1. germanium(II) sulfide (R3m, rhombohedral), (112̄0) surface, 11.3 Å thick film: DFT (PBEsol) mean nearest-neighbour (NN) spacing 2.435 Å, vertical distance between the film's topmost and bottommost nuclei 9.369 Å, minimum atomic pair distance r_min 2.380 Å
2. Mn2FeAl3 (P4/mmm), (110) surface, 4.0 Å film: DFT (PBEsol) mean nearest-neighbour (NN) spacing 2.519 Å, vertical distance between the film's topmost and bottommost nuclei 2.880 Å, minimum atomic pair distance r_min 2.502 Å
3. CdCa₂As₂ (Cmc2₁, orthorhombic), (100) surface, 8.6 Å thick film: hybrid DFT (HSE06) mean nearest-neighbour (NN) spacing 2.736 Å, vertical distance between the film's topmost and bottommost nuclei 6.995 Å, minimum atomic pair distance r_min 2.599 Å
4. Al₄NiYGe₂ (R3̄m, rhombohedral), (112̄0) surface, 6.1 Å thick film: DFT (r2SCAN) mean nearest-neighbour (NN) spacing 2.487 Å, vertical distance between the film's topmost and bottommost nuclei 4.492 Å, minimum atomic pair distance r_min 2.363 Å
5. Hg₂CdSeO₆ (P1̄, triclinic), (001) surface, 13.9 Å thick film: DFT (r2SCAN) mean nearest-neighbour (NN) spacing 1.857 Å, vertical distance between the film's topmost and bottommost nuclei 12.92 Å, minimum atomic pair distance r_min 1.629 Å
6. AgPt₈ (I4/mmm, tetragonal), (100) surface, 20.2 Å thick film: DFT (r2SCAN) mean nearest-neighbour (NN) spacing 2.704 Å, vertical distance between the film's topmost and bottommost nuclei 18.72 Å, minimum atomic pair distance r_min 2.664 Å
7. BiIn₃Se (P2₁/m, monoclinic), (100) surface, 19.5 Å thick film: DFT (PBEsol) mean nearest-neighbour (NN) spacing 2.891 Å, vertical distance between the film's topmost and bottommost nuclei 19.62 Å, minimum atomic pair distance r_min 2.689 Å
8. Cu2HgSiSe2Te2 (Fmm2), (110) surface, 8.9 Å film: DFT (r2SCAN) mean nearest-neighbour (NN) spacing 2.423 Å, vertical distance between the film's topmost and bottommost nuclei 8.788 Å, minimum atomic pair distance r_min 2.249 Å
9. InAlSb2 (R3m), (11-20) surface, 4.5 Å film: DFT (r2SCAN) mean nearest-neighbour (NN) spacing 2.673 Å, vertical distance between the film's topmost and bottommost nuclei 3.033 Å, minimum atomic pair distance r_min 2.622 Å
10. Ga₈Cu₃Pd₂ (Cmmm, orthorhombic), (010) surface, 6.1 Å thick film: DFT (r2SCAN) mean nearest-neighbour (NN) spacing 2.498 Å, vertical distance between the film's topmost and bottommost nuclei 5.421 Å, minimum atomic pair distance r_min 2.444 Å
11. AlCo₃Hf₂ (P6₃/mmc, hexagonal), (101̄0) surface, 4.3 Å thick film: DFT (PBEsol) mean nearest-neighbour (NN) spacing 2.426 Å, vertical distance between the film's topmost and bottommost nuclei 3.063 Å, minimum atomic pair distance r_min 2.250 Å
12. ZrV4Ru5 (P4/mmm), (110) surface, 4.2 Å film: DFT (r2SCAN) mean nearest-neighbour (NN) spacing 2.446 Å, vertical distance between the film's topmost and bottommost nuclei 2.460 Å, minimum atomic pair distance r_min 2.367 Å
13. double perovskite La₂LiSbO₆, (010) surface, 11.5 Å thick film: hybrid DFT (HSE06) mean nearest-neighbour (NN) spacing 2.035 Å, vertical distance between the film's topmost and bottommost nuclei 10.71 Å, minimum atomic pair distance r_min 1.913 Å
14. GaCu₂BaS₄ (I4̄2m, tetragonal), (100) surface, 6.3 Å thick film: DFT (r2SCAN) mean nearest-neighbour (NN) spacing 2.346 Å, vertical distance between the film's topmost and bottommost nuclei 5.729 Å, minimum atomic pair distance r_min 2.211 Å
15. In₃PdIr₂Mg₃, (101̄0) thin film, about 13 Å thick, orientation given in the ordered crystal's axes, with gallium in place of the outermost indium: DFT (PBEsol) mean nearest-neighbour (NN) spacing 2.630 Å, distance between the outermost atomic planes 11.64 Å, nearest-neighbor distance between a substituted site and the rest of the film 2.405 Å
16. Al₆Ga₂Co (Immm, orthorhombic), (001) surface, 18.7 Å thick film: DFT (r2SCAN) mean nearest-neighbour (NN) spacing 2.430 Å, vertical distance between the film's topmost and bottommost nuclei 16.98 Å, minimum atomic pair distance r_min 2.344 Å
17. AuAg₃Rb₂Cs₂S₂Se₂ (P1, triclinic): hybrid DFT (HSE06) mean nearest-neighbour (NN) spacing 2.733 Å, cell parameter a 7.796 Å, b 7.799 Å, c lattice constant 8.197 Å, average distance from Ag to its 4 nearest neighbors 2.636 Å, average distance from Au to its 4 nearest neighbors 2.623 Å
18. Sn2Ge3SeTe4 (Imm2), (100) surface, 6.3 Å film: DFT (r2SCAN) mean nearest-neighbour (NN) spacing 2.820 Å, vertical distance between the film's topmost and bottommost nuclei 4.319 Å, minimum atomic pair distance r_min 2.516 Å
19. CrMoW₂N₄ (P6̄m2, hexagonal), (112̄0) surface, 5.6 Å thick film: DFT (r2SCAN) mean nearest-neighbour (NN) spacing 2.018 Å, vertical distance between the film's topmost and bottommost nuclei 4.085 Å, minimum atomic pair distance r_min 1.921 Å
20. Ir₈Ta (I4/mmm, tetragonal), (110) surface, 11.6 Å thick film: DFT (r2SCAN) mean nearest-neighbour (NN) spacing 2.687 Å, vertical distance between the film's topmost and bottommost nuclei 9.548 Å, minimum atomic pair distance r_min 2.661 Å
21. Sn₂CaBr₆ (C2/m, monoclinic), nanosheet, 3 layers thick: rVV10 mean nearest-neighbour (NN) spacing 2.955 Å, distance between the outermost atomic planes 15.88 Å, mean interlayer distance 6.216 Å
22. ZnCr₂C (R3̄m, rhombohedral), (112̄0) surface, 4.2 Å thick film: DFT (r2SCAN) mean nearest-neighbour (NN) spacing 2.116 Å, vertical distance between the film's topmost and bottommost nuclei 2.941 Å, minimum atomic pair distance r_min 1.938 Å
23. IrRhZn4Si2 (P-6m2), (11-20) surface, 6.0 Å film: DFT (r2SCAN) mean nearest-neighbour (NN) spacing 2.409 Å, vertical distance between the film's topmost and bottommost nuclei 4.034 Å, minimum atomic pair distance r_min 2.220 Å
24. V3W3Ge2 (R32), (10-10) surface, 5.9 Å film: DFT (r2SCAN) mean nearest-neighbour (NN) spacing 2.476 Å, vertical distance between the film's topmost and bottommost nuclei 4.519 Å, minimum atomic pair distance r_min 2.394 Å
25. Sn₆Co₄Mg (I4̄2m, tetragonal), (001) surface, 14.0 Å thick film: DFT (r2SCAN) mean nearest-neighbour (NN) spacing 2.566 Å, vertical distance between the film's topmost and bottommost nuclei 13.64 Å, minimum atomic pair distance r_min 2.437 Å
26. Fe5Pd7 (C2/m), (100) surface, 6.6 Å film: DFT (r2SCAN) mean nearest-neighbour (NN) spacing 2.533 Å, vertical distance between the film's topmost and bottommost nuclei 5.619 Å, minimum atomic pair distance r_min 2.458 Å
27. ScRhSi3 (Cmmm), (100) surface, 3.9 Å film: DFT (r2SCAN) mean nearest-neighbour (NN) spacing 2.454 Å, vertical distance between the film's topmost and bottommost nuclei 2.809 Å, minimum atomic pair distance r_min 2.283 Å
28. AuBaO₂ (P6₃/mmc, hexagonal), (112̄0) surface, 10.5 Å thick film: DFT (r2SCAN) mean nearest-neighbour (NN) spacing 2.082 Å, vertical distance between the film's topmost and bottommost nuclei 8.246 Å, minimum atomic pair distance r_min 1.885 Å
29. tetragonal CeC2 (I4/mmm), (110) surface, 7.9 Å film: DFT (r2SCAN) mean nearest-neighbour (NN) spacing 1.705 Å, vertical distance between the film's topmost and bottommost nuclei 5.451 Å, minimum atomic pair distance r_min 1.288 Å
30. SnPb₃MgS₅ (R3m, rhombohedral), (112̄0) surface, 6.1 Å thick film: DFT (r2SCAN) mean nearest-neighbour (NN) spacing 2.554 Å, vertical distance between the film's topmost and bottommost nuclei 4.217 Å, minimum atomic pair distance r_min 2.335 Å
31. Sn₂PbTe₃ (Immm, orthorhombic), (010) surface, 6.3 Å thick film: hybrid DFT (HSE06) mean nearest-neighbour (NN) spacing 2.928 Å, vertical distance between the film's topmost and bottommost nuclei 3.187 Å, minimum atomic pair distance r_min 2.901 Å
32. Sc₃Se₂S₂ (C2/m, monoclinic), (110) surface, 3.5 Å thick film: DFT (r2SCAN) mean nearest-neighbour (NN) spacing 2.490 Å, vertical distance between the film's topmost and bottommost nuclei 2.771 Å, minimum atomic pair distance r_min 2.454 Å